{"compound": "reaction Ru(CH2CHCHCH2)(PhEt)* → Ru(cyclo[C(CHCH3)CHCHCHCHCH])(CH2CHCHCH2)* + H* on Ru(0001) precovered with 7.5 NH per nm²", "system": "1.59 nm² cell, PhEt: ethylbenzene", "method": "r2SCAN+rVV10//rev-vdW-DF2", "remark": "the same calculation in rev-vdW-DF2 missed its lab check on clean surfaces' barriers", "activation barrier from the adsorbed reactant [eV]": 0.75, "energy of the transition state relative to the gas-phase reactant [eV]": -0.84, "energy of the transition state less that on the clean surface, both relative to the gas [eV]": 2.61}
{"compound": "the reaction CH3CHCHCCH* → CH3CCHCCH* + H* on Mo(321)", "method": "r2SCAN+rVV10//rev-vdW-DF2", "remark": "the same calculation in rev-vdW-DF2 missed its lab check", "activation barrier from the adsorbed reactant [eV]": 0.47, "energy of the transition state relative to the gas-phase reactant [eV]": -4.60}